Al3CuNiRu (P4mm)
functional: PBEsol
lowest optical phonon at the zone centre (negative if imaginary): 125.8 cm⁻¹

Cd2LaCa (Fm-3m)
functional: HSE06
volume: 29.6 Å³ per atom

LaTiPt2Zn (I-4m2), +0.75% biaxial strain in the (100) plane
functional: PBEsol
volume: 19.3 Å³ per atom

Zn3TeS2 (I212121)
functional: Stillinger-Weber (force field)
volume: 21.4 Å³ per atom